- NaLuW2O8 [I-4m2]: r2SCAN ΔE_f -2.65 eV atom⁻¹